DFT results

formula, space group, system, method, remark, result, experiment
orthorhombic copper germanate, -, "substitutional vanadium impurity at the Ge site, site fraction 1/8", HISS, not the ground state, calculated gap between the highest occupied and lowest unoccupied levels 3.542 eV; total spin moment per cell 9 μB; largest local spin magnetic moment μ_spin 0.802 μB, -
orthorhombic Ga3NAs2, "C222_1, No. 20", "substitutional Pb impurity at the Ga site (next to 2 N), site fraction 1/12", r2SCAN, -, substitution energy E_sub 2.03 eV, -
monoclinic Co3CuAu4In4, "P2/m, No. 10", -, r2SCAN, -, V/N 19.0 Å3/atom, -
CaY3Zr2N6, C2/m, "(100) surface, 21.3 Å film", HSE12s, -, calculated VBM–CBM gap 0.00 eV, -
orthorhombic copper germanium selenide, -, "substitutional Cl impurity at the Se site (next to 3 Cu and 1 Ge), site fraction 1/15", SG4, -, density of states within about 0.4 eV of the Fermi energy 0.291 states/eV per atom, -
Ge9S9AsSe8, -, "sheet, far pair", HSE06, -, density of states within about 0.4 eV of the Fermi energy 0.003 states/eV per atom, -
Hf5TiC3N3, P3m1, "neutral N vacancy (site 3 of 3), 36-atom cell", r2SCAN, -, density of states within about 0.4 eV of the Fermi energy 0.250 states/eV per atom, -
tetragonal AgBiSTe, "P4/nmm, No. 129", -, r2SCAN, -, enthalpy of formation -0.19 eV/atom, -
tetragonal MgZr4Cu(101), "P4/mmm, No. 123", slab thickness = 12.1 Å, PBEsol, -, surface energy σ 1.85 J/m^2, -
SnGe3, I-42d, "Sb substituting for Sn, 1 in 8", r2SCAN, -, substitution energy E_sub 0.64 eV, -
W3MoS5Te3, Pm, "N substituting for S (site 4 of 5), 1 in 10", rVV10, -, substitution energy E_sub 1.16 eV, -
hexagonal PbTe (lead telluride), "P6_3/mmc, No. 194", "(11-20)-oriented surface, slab thickness = 11.2 Å", HISS, -, calculated VBM–CBM gap 0.36 eV, "bulk PbTe (rock salt, Fm-3m): band gap = 0.31 eV (300 K)"
tetragonal TiFe2Co5, "I4/mmm, No. 139", -, EAM (force field), -, compression modulus 183 GPa, -
trigonal Ni2SeS3, "P-3m1, No. 164", "two-dimensional (2D) nanosheet, 2 monolayers", r2SCAN+D3(BJ), -, work function Φ 5.40 eV, -
hexagonal Mn5Si3, "P6_3/mcm, No. 193", "substitutional Sb impurity at the Si site, 16.7% Sb doping", r2SCAN, -, spin polarisation of the electronic states near the Fermi level -24.21 %; largest local spin magnetic moment μ_spin 3.522 μB, -
Sc6RuBi2, P-62m, "neutral H interstitial, 27-atom cell", r2SCAN, -, density of states within about 0.4 eV of the Fermi energy 0.812 states/eV per atom, -
WAlO4, C2/m, -, DD-RSH-CAM, -, calculated largest spacing between adjacent energy levels near the Fermi level 3.070 eV; calculated gap between the highest occupied and lowest unoccupied levels 3.070 eV, -
rhombohedral Gd6MoO12, "R-3, No. 148", -, PBEsol, -, compression modulus 148 GPa, -
rhombohedral Ti7Cr6, "R-3m, No. 166", -, TM, -, density of states within about 0.4 eV of the Fermi energy 1.241 states/eV per atom, -
Al2Si2O7, P21/c, -, rigid-ion Morse (force field), -, isotropic shear modulus μ (Hill approximation) 85.48 GPa; polycrystalline Young's modulus (Hill) 215.8 GPa; ν_H 0.263; polycrystalline longitudinal sound velocity 8.976 km/s; polycrystalline shear wave velocity 5.093 km/s; Debye temperature Θ_D from the average sound velocity 778.0 K, -
monoclinic Cs2PbZn2S4(010), "C2/m, No. 12", slab thickness = 4.0 Å, HSE03+SOC, doubtful: it includes the strain energy of another functional's geometry, surface energy σ 0.22 J/m^2, -
Ba3Ta2O7, I4/mmm, -, MVS, -, density of states within about 0.4 eV of the Fermi energy 0.244 states/eV per atom, -
trigonal InAl5N3P3, "P3m1, No. 156", "substitutional Sb impurity at the P site (next to 3 Al and 1 In), site fraction 1/12", r2SCAN, -, density of states within about 0.4 eV of the Fermi energy 0.096 states/eV per atom, -
monoclinic Pd6Au5Ag(001), "P2/m, No. 10", slab thickness = 20.6 Å, HSE06, -, calculated VBM–CBM gap 0.00 eV, -
trigonal ZrRuI6, "P31m, No. 157", "substitutional Y impurity at the Zr site, site fraction 1/6", r2SCAN+D3(BJ), -, substitution energy E_sub -0.73 eV, -
hexagonal Zr3Co2PdAl3, "P-62m, No. 189", -, MACE-MPA-0 (machine-learned potential), -, compression modulus 138 GPa, -
NaTmS2, R-3m, -, MACE-MPA-0 (machine-learned potential), -, enthalpy of formation -1.87 eV/atom, -
CuAg3Bi2O6, Pc, -, BEEF-vdW, doubtful: it includes the strain energy of another functional's geometry, formation energy referenced to the Pc phases of Ag2BiO3 and Cu2BiO3 7.032 meV per atom, -
MgAu6In, P-6m2, "neutral In interstitial, 24-atom cell", r2SCAN, -, density of states within about 0.4 eV of the Fermi energy 0.243 states/eV per atom, -
orthorhombic In4GaAl2P7, "Imm2, No. 44", "substitutional Se impurity at the P site (site 3 of 7), site fraction 1/14", r2SCAN, -, unit-cell parameter a 4.088 Å; b lattice parameter 4.045 Å; length of lattice vector c 40.12 Å; average distance from the dopant site to its 4 nearest neighbors 2.627 Å; relative change in volume per atom 1.486 %, -
tetragonal PtS (platinum(II) sulfide), "P4_2/mmc, No. 131", "substitutional Y impurity at the Pt site, site fraction 1/16", r2SCAN-L, doubtful: it includes the strain energy of another functional's geometry, substitution energy E_sub -2.91 eV, -
CsBeCl3, C2/m, "(110) surface, 7.0 Å film", r2SCAN, -, surface energy σ 0.13 J/m^2, -